DFT results

According to DFT (r2SCAN), the (100) surface of Al3PAs2 (I-4m2) (4.0 Å film) has a mean distance to the nearest neighbour of 2.340 Å and a shortest distance between two atoms of 2.278 Å.
At the DFT-PBEsol level, a (110)-oriented Co2ZrGa Heusler alloy surface (4.2 Å thick film) shows a mean distance to the nearest neighbour of 2.404 Å, a distance between the film's outermost nuclei of 2.377 Å and a shortest distance between two atoms of 2.384 Å.
According to DFT-PBEsol, the (100) surface of MgCd4SSe4 (Imm2) (8.5 Å film) has a mean distance to the nearest neighbour of 2.541 Å, a distance between the film's outermost nuclei of 7.088 Å and a shortest distance between two atoms of 2.410 Å.
At the DFT-PBEsol level, a (001)-oriented NbW2Si6 surface (Fmmm, no. 69) (13.7 Å thick film) shows a mean distance to the nearest neighbour of 2.575 Å, a distance between the film's outermost nuclei of 11.52 Å and a shortest distance between two atoms of 2.506 Å.
According to DFT (LDA), a (10-10)-oriented Sc2VN3 surface (P-3m1, no. 164) (5.2 Å thick film) has a mean distance to the nearest neighbour of 1.967 Å, a distance between the film's outermost nuclei of 4.073 Å and a shortest distance between two atoms of 1.827 Å.
At the DFT-PBE level, the (001) surface of bcc Fe (Im-3m) (15.6 Å film) shows a mean distance to the nearest neighbour of 2.447 Å, a distance between the film's outermost nuclei of 14.21 Å and a shortest distance between two atoms of 2.438 Å.
According to DFT-PBEsol, a (311)-oriented CoCu2 surface (Fm-3m, no. 225) (6.6 Å thick film) has a mean distance to the nearest neighbour of 2.366 Å, a distance between the film's outermost nuclei of 4.858 Å and a shortest distance between two atoms of 2.323 Å.
According to DFT-PBEsol, a (11-20)-oriented MgBeO2 surface (P3m1, no. 156) (13.5 Å thick film) has a mean distance to the nearest neighbour of 1.683 Å, a distance between the film's outermost nuclei of 12.30 Å and a shortest distance between two atoms of 1.545 Å.
According to DFT-PBE, a (110)-oriented ordered Zr0.5Ti0.5Si2 surface (F222, no. 22) (8.6 Å thick film) has a mean distance to the nearest neighbour of 2.546 Å, a distance between the film's outermost nuclei of 7.719 Å and a shortest distance between two atoms of 2.448 Å.
According to rev-vdW-DF2, a slab cut parallel to the (11-20) plane of GeTe (thickness of about 8 Å, with substitution of the outermost Ge by Sn) has a mean distance to the nearest neighbour of 2.903 Å, a height between the outermost atoms of 6.671 Å and a distance from a replaced site to the nearest atom of the rest of the film of 2.956 Å.
At the DFT-PBE level, a (001)-oriented rock salt ZnO surface (Fm-3m, no. 225) (4.3 Å thick film) shows a mean distance to the nearest neighbour of 2.134 Å, a distance between the film's outermost nuclei of 2.212 Å and a shortest distance between two atoms of 2.134 Å.
According to DFT (r2SCAN), a (100)-oriented rutile VO2 surface (9.1 Å thick film) has a mean distance to the nearest neighbour of 1.836 Å, a distance between the film's outermost nuclei of 8.760 Å and a shortest distance between two atoms of 1.744 Å.
According to DFT (r2SCAN), the (110) surface of B2 ScRh (Pm-3m) (13.5 Å film) has a mean distance to the nearest neighbour of 2.728 Å, a distance between the film's outermost nuclei of 11.40 Å and a shortest distance between two atoms of 2.631 Å.
At the DFT-PBE level, a (11-20)-oriented ordered In0.6Al0.4As0.8Sb0.2 surface (R3m, no. 160) (8.6 Å thick film) shows a mean distance to the nearest neighbour of 2.576 Å, a distance between the film's outermost nuclei of 7.803 Å and a shortest distance between two atoms of 2.459 Å.
At the DFT-PBEsol level, a (111)-oriented AuSn2 surface (Fm-3m, no. 225) (3.9 Å thick film) shows a mean distance to the nearest neighbour of 2.865 Å, a distance between the film's outermost nuclei of 1.765 Å and a shortest distance between two atoms of 2.865 Å.
According to DFT-PBEsol, a (010)-oriented CuAl2 surface (Cmmm, no. 65) (17.4 Å thick film) has a mean distance to the nearest neighbour of 2.651 Å, a distance between the film's outermost nuclei of 15.96 Å and a shortest distance between two atoms of 2.561 Å.